HfBa$_{2}$O$_{4}$ (space group I4/mmm), vacancy on the O sublattice, 4e Wyckoff site, (x, y, z) = (0, 0, 0.16) | DD-RSH-CAM (remark: further charges may be stable) | transition level above valence band (+2/+1) 3.62 eV | transition level below conduction band (+2/+1) 2.47 eV | transition level above valence band (+1/0) 4.92 eV | transition level below conduction band (+1/0) 1.17 eV